DFT results

Formula	Symmetry	Case	Method	Result
ordered Mg0.25Zn0.75Se	I-42m, no. 121	-	DFT (r2SCAN)	effective hole mass parallel to the ab plane 0.80 m_e; mh* along c 0.80 m_e
Fe2Ni8In	C2/m, no. 12	-	DFT (r2SCAN)	minimum Ni–Ni interatomic distance 2.40 angstrom; distance between the nearest iron and nickel atoms 2.43 angstrom; distance between the nearest nickel and indium atoms 2.59 angstrom
Ni7GaAs2Te2	I4/mmm, no. 139	-	DFT (r2SCAN)	ε2^inter(0.5 eV) 44; ε2^inter(0.75 eV) 54; ε2^inter(1 eV) 67; ε2^inter(1.25 eV) 45; ε2^inter(1.5 eV) 29; ε2^inter(2 eV) 18
Ba2Au4GaSi3	P-4m2, no. 115	-	DFT (r2SCAN)	real part of the dielectric function at 633 nm -4.0; imaginary part of the dielectric constant at a wavelength of 633 nm 14
RbCoFeCl6	C2, no. 5	-	r2SCAN+U+rVV10	distance between the nearest iron and chlorine atoms 2.39 angstrom; distance between the nearest cobalt and chlorine atoms 2.44 angstrom; distance between the nearest rubidium and chlorine atoms 3.23 angstrom
YScIr2	Cmmm, no. 65	193Ir Mössbauer parameters	DFT (r2SCAN)	chemical isomer shift of Ir relative to iridium metal 1.18 mm/s
Cu7Au3Ga4	C2/m	-	DFT (r2SCAN)	Drude plasma frequency 6.75 eV; √⟨v_F²⟩ 9.51 ×10⁵ m/s; product of resistivity and mean free path 10.5 ×10⁻¹⁶ Ω m²; min. plasma freq. 6.34 eV; maximum plasma frequency 7.39 eV; ρλ product along the best axis 9.21 ×10⁻¹⁶ Ω m²
CsTlCoBr4	P21/m, no. 11	-	r2SCAN+U+rVV10	calculated smallest valence-to-conduction band separation at the same k-point 2.89 eV; calculated Eg^SOC 2.81 eV